Calculated properties

bare Ir(111), C atom (bonded to H and 2 C, and to Ir of the surface; C-C 1.49 to 1.51 Å, C-surface Ir 2.08 Å; one of 2 alike) of intact adsorbed CoCp2, coverage 0.98 per nm²
functional: PBEsol ΔSCF on r²SCAN+rVV10 geometries
remark: not checked against measurements; partly dissociated, with a bond stretched by over 18%
work-function-corrected C 1s binding energy shift vs. C with 4 bonded H neighbours in CH4 vapour (Φ of the adsorbate-free surface added): -1.37 eV

hydroxylated m-HfO2(-111) with terminal and bridging OH coverages of 2.3 and 2.3 nm⁻², C atom (in C5MoO5; bonded to O and Mo; C-O 1.14 Å, C-Mo 2.08 Å; one of 4 alike) of the adsorbed product of the step Mo(CO)6 → Mo(CO)5* + CO, coverage 0.76 per nm²
functional: r²SCAN ΔSCF on r²SCAN+rVV10 geometries
remark: not checked against measurements; the product may have lower forms
core-level C 1s binding-energy shift (relative to C bonded to O and Mo in gaseous hexacarbonylmolybdenum): -1.22 eV
initial-state part of the C 1s shift (relative to C bonded to O and Mo in gaseous hexacarbonylmolybdenum): -0.17 eV
final-state (screening) part of the C 1s shift (relative to C bonded to O and Mo in gaseous hexacarbonylmolybdenum): -1.05 eV

H_fcc/Ru(0001) at θ_H = 1, C atom (in C11H24N3Zr, which has no bond to the surface; bonded to 3 H and N; C-N 1.45 Å; one of 5 alike) of reacted ZrCp(NMe2)3 (turned into C11H24N3Zr (with H from the slab, with no bond to the surface)), coverage 0.99 per nm²
functional: PBEsol ΔSCF on r²SCAN+rVV10 geometries
remark: not checked against measurements; other products may be lower; the hole is probably overscreened in this small cell; a charge-transfer final state, so the main line may lie higher
ΔBE(C 1s) vs. C bonded to 3 H and N in CpZr(NMe2)3(g), after adding the work function Φ of the adsorbate-free surface: 0.66 eV

hydroxylated w-ZnO(0001) with a bridging OH coverage of 5.6 nm⁻², C atom (in C2H6Ga; bonded to 3 H and Ga; one of 2 alike) of reacted GaMe3 (split into C2H6Ga (on O) and CH3 (on Zn)), coverage 0.92 per nm²
functional: r²SCAN ΔSCF on r²SCAN+rVV10 geometries
remark: not checked against measurements; the slab has an unscreened polarization field; other products may be lower
EB(C 1s) − EB(C 1s, C bonded to 3 H and Ga in gas-phase GaMe3): -2.30 eV
initial-state part of the C 1s shift (relative to C bonded to 3 H and Ga in gaseous GaMe3): -1.30 eV
final-state (screening) part of the C 1s shift (relative to C bonded to 3 H and Ga in gaseous GaMe3): -1.00 eV